Calculated properties

| Formula | Space group | Case | Theory | Remark | Result |
|---|---|---|---|---|---|
| Sn2GeSi3N8 | Cm | O substituting for N (site 1 of 6), 1 in 16 | DFT-HSE06 | doubtful: it includes the strain energy of another functional's geometry | energy of substitution -1.3 eV |
| SnPbTe2 (11-20) | R3m | 8.8 Å film | PET-OMat-S (machine-learned potential) | - | surface energy σ 0.2 J/m2 |
| VTi3C2N2 | P4/mmm | neutral missing vanadium atom (Va_V), 32-atom cell | DFT-r2SCAN | - | average DOS within approximately ±0.4 eV of the Fermi level 0.368 states/eV per atom |
| PdPt2Si4 (10-11) | R-3m | 9.9 Å film | HISS | doubtful: it includes the strain energy of another functional's geometry | surface energy σ 1.1 J/m2 |
| AuTi4AsN2 | P-6m2 | Ge substituting for As (Ge_As), 1 in 4 | DFT-PBEsol | - | energy of substitution 0.5 eV |
| NiRu | P3m1 | - | DFT-HSE06 | - | theoretical bandgap 0.0 eV |
| AlTi3N2 MAX phase | - | Mn substituting for Ti (Mn_Ti) (6-fold site), 1 in 24 | DFT-HSE06 | - | energy of substitution 3.2 eV |
| MgZn2S3 | I-4m2 | (100) surface, 5.8 Å film | r2SCAN+D4 | - | electron affinity 3.3 eV |
| Hf5Ge3 | P63/mcm | Ag substituting for Hf (8-fold site), 1 in 20 | DFT-r2SCAN | - | average DOS within approximately ±0.4 eV of the Fermi level 0.491 states/eV per atom |
| Mg2Zn2TeSe3 | Cm | - | DFT-r2SCAN | - | theoretical bandgap 1.5 eV |
| Al3In2Sb5 (010) | Imm2 | 11.1 Å film | SCAN+rVV10 | - | electron affinity 4.1 eV |
| ZnRh2Y3Mg3 | P31m | - | r2SCAN+rVV10 | - | average DOS within approximately ±0.4 eV of the Fermi level 0.622 states/eV per atom |
| Pd4SrBa3Te4 | C2 | - | MACE-MPA-0 (machine-learned potential) | - | mean atomic volume 30 Å^3/atom |
| Bi4Se3O4 | Amm2 | Sn substituting for Bi (Sn_Bi) (site 1 of 3), 12.5% Sn | DFT-r2SCAN | - | a 8.374 angstrom; unit cell dimension b 3.819 angstrom; length of lattice vector c 14.04 angstrom; mean dopant-site bond length (CN = 4) 2.296 angstrom; ΔV_atom/V_atom 2.943 % |
| Sn2Ge3C (100) | Imm2 | 5.8 Å film | DFT-r2SCAN | - | theoretical bandgap 0.0 eV |
| NbTaGe (001) | Pnma | 4.2 Å film | HSE03 | doubtful: it includes the strain energy of another functional's geometry | surface energy σ 2.3 J/m2 |
| Mo6PtNi | P4/mmm | Nb substituting for Mo (next to 8 Mo and 4 Ni), 1 in 24 | HSE03 | - | average DOS within approximately ±0.4 eV of the Fermi level 0.745 states/eV per atom |
| BiTeO4 | Cc | neutral Te-on-Bi antisite (8-fold site), 24-atom cell | DFT-r2SCAN | - | theoretical largest gap near EF 1.659 eV; theoretical energy gap between occupied and unoccupied states 0.000 eV |
| Cd3Zn3NiMn | Amm2 | - | PET-OMat-S (machine-learned potential) | - | mean atomic volume 16 Å^3/atom |
| corundum-type V2O3 (10-11) | - | 7.9 Å film | DFT-r2SCAN | doubtful | magnetic moment per atom 0.3 Bohr magnetons per atom |
| Bi2Sb2S3 | R-3m | neutral missing S atom (v_S) (6-fold site), 28-atom cell, from the pure elements | r2SCAN+D3(BJ) | - | ΔEf 2.5 eV |
| AuPdPt2Mg4 | R-3m | Cu substituting for Pt (Cu_Pt), 1 in 8 | rev-vdW-DF2 | doubtful: it includes the strain energy of another functional's geometry | energy of substitution 1.3 eV |
| PtPu (001) | Cmcm | 8.5 Å film | DFT-PBEsol | - | theoretical bandgap 0.0 eV |
| GaTl2LiF6 (11-20) | P-3m1 | 8.8 Å film | HSEsol | - | ionization potential 8.2 eV |